First-principles data

r²SCAN+U run on SrBiMnFeO6 (R3) finished: D_calc = 7.15 g cm⁻³, energy above the convex hull of competing phases = 8 meV atom⁻¹
r²SCAN+rVV10 run on Bi2FeMoO7 (Cc), (11-2) surface (remark: may be polar) finished: γ_surf = 0.8 J/m2